DFT results

Crystal & Space group & Method & Remark & Mo2RhCo–Ta2RhCo mixing energy (Pmmm endmembers as reference) [meV/atom] \\
\hline
Co2MoRh2Ta3 & Fmm2 & LDA & doubtful: it includes the strain energy of another functional's geometry & -10.75 \\